First-principles data

| Crystal | Case | Method | Remark | Change in the ferromagnetic slab's spin moment on coating [μB per molecule] |
|---|---|---|---|---|
| clean Co(0001) single-crystal surface | ordered monolayer of the alkyne C14H26 (R-C≡CH → RCC* + ½ H2, R = dodecyl), areal density 5.44 nm⁻², 2-molecule supercell | rev-vdW-DF2 | not checked against measurements; uncertain by about 0.2 μB | -1.6 |